According to r²SCAN, hexagonal V2Ru3Ir3 [P-6m2] has a real dielectric function ε1(633 nm) of 13 and an optical dielectric constant (imaginary part, 633 nm) of 46. At the r²SCAN level, tetragonal BaMg8Zn4 [I4/mmm] shows a real dielectric function ε1(633 nm) of -25 and an optical dielectric constant (imaginary part, 633 nm) of 20. At the r²SCAN level, rhombohedral Sc8CAs3Se4 [R-3m] shows a real dielectric function ε1(633 nm) of 9.0 and an optical dielectric constant (imaginary part, 633 nm) of 7.2. At the r²SCAN level, orthorhombic Hf5Ti5Si6 [Amm2] shows a real dielectric function ε1(633 nm) of 8.2 and an optical dielectric constant (imaginary part, 633 nm) of 28. According to r²SCAN, trigonal Ta3WCr8 [P3m1] has a real dielectric function ε1(633 nm) of 12 and an optical dielectric constant (imaginary part, 633 nm) of 37. At the r²SCAN level, Hf3Nb2In3 [Immm] shows a real dielectric function ε1(633 nm) of 3.3 and an optical dielectric constant (imaginary part, 633 nm) of 29. At the r²SCAN level, orthorhombic Sr4Pt3Si [Pmm2] shows a real dielectric function ε1(633 nm) of 2.1 and an optical dielectric constant (imaginary part, 633 nm) of 11. At the r²SCAN level, tetragonal Y2Ir4CuGa3 [P-4m2] shows a real dielectric function ε1(633 nm) of -1.7 and an optical dielectric constant (imaginary part, 633 nm) of 21. According to r²SCAN, monoclinic Mg2Al3Si2 [C2/m] has a real dielectric function ε1(633 nm) of -20 and an optical dielectric constant (imaginary part, 633 nm) of 38. According to r²SCAN, Sc3Ru2PdSn3 [P-62m] has a real dielectric function ε1(633 nm) of 6.8 and an optical dielectric constant (imaginary part, 633 nm) of 17. At the r²SCAN level, Cu15Al4Si [P4/mmm] shows a real dielectric function ε1(633 nm) of -9.9 and an optical dielectric constant (imaginary part, 633 nm) of 5.6. At the r²SCAN level, orthorhombic ZrV2P [Cmcm] shows a real dielectric function ε1(633 nm) of 4.5 and an optical dielectric constant (imaginary part, 633 nm) of 22. According to r²SCAN, Sc6MgTe2 [P-62m] has a real dielectric function ε1(633 nm) of -1.5 and an optical dielectric constant (imaginary part, 633 nm) of 13. According to r²SCAN, cubic Ca3Ni4Ge4 [I-43m] has a real dielectric function ε1(633 nm) of -2.0 and an optical dielectric constant (imaginary part, 633 nm) of 18. At the r²SCAN level, hexagonal Hf6IrSe2 [P-62m] shows a real dielectric function ε1(633 nm) of -3.7 and an optical dielectric constant (imaginary part, 633 nm) of 27. According to r²SCAN, monoclinic La3Rh4Ga4 [C2/m] has a real dielectric function ε1(633 nm) of -2.1 and an optical dielectric constant (imaginary part, 633 nm) of 19.